{"compound": "reaction Rh(CH2CHCHCH2)(Cp)* → Rh(Cp)* + CH2CHCHCH2* on Rh(111) precovered with 12.7 H per nm²", "system": "supercell area of 1.57 nm²", "method": "harmonic transition-state theory on rev-vdW-DF2", "remark": "this method missed its lab check on clean surfaces' barriers; an adsorbate's ring lies on the surface, and has nearly left its metal; an adsorbed state may be short-lived; no saddle was found on the path; may be too fast, as any rise to the separated fragments isn't counted", "log10 of the forward rate constant in s⁻¹ (200 °C)": -0.9, "log10 of the forward rate constant in s⁻¹ (300 °C)": 2.2, "log10 of the forward rate constant in s⁻¹ (400 °C)": 4.4}
{"compound": "elementary step N2O* → N2* + O* on the Ir(111) surface precovered by 2.5 Me-amd nm⁻²", "system": "1.61 nm² cell, Me-amd: N,N'-dimethylacetamidinate", "method": "harmonic transition-state theory on rev-vdW-DF2", "remark": "this method missed its lab check on clean surfaces' barriers", "log10 of the forward rate constant in s⁻¹ (200 °C)": 12.8, "log10 of the forward rate constant in s⁻¹ (300 °C)": 12.9, "log10 of the forward rate constant in s⁻¹ (400 °C)": 12.9, "log10 of the backward rate constant in s⁻¹ (300 °C, per site at unit coverages)": -3.6, "log10 of the reaction probability per collision from the gas (300 °C, if the layer doesn't block it)": 0.0}
{"compound": "transfer of one hydrogen atom from H2O2* to the surface, leaving OOH*, on Mo(110) initially covered with 2.3 EtCp groups/nm²", "system": "supercell area of 1.75 nm²", "method": "harmonic transition-state theory on r²SCAN+rVV10//rev-vdW-DF2", "remark": "the same calculation in rev-vdW-DF2 missed its lab check on clean surfaces' barriers; an adsorbed state may be short-lived; only an estimate, as no saddle converged; may be too fast, as any rise to the separated fragments isn't counted", "log10 of the forward rate constant in s⁻¹ (200 °C)": 13.0, "log10 of the forward rate constant in s⁻¹ (300 °C)": 13.1, "log10 of the forward rate constant in s⁻¹ (400 °C)": 13.1}